NbVN2 (space group P3m1) / HSE06 / average volume per atom: 12 Å3/atom
CoPtNiSi3 (space group R3m) / r2SCAN+rVV10 / calculated Eg: 0.0 eV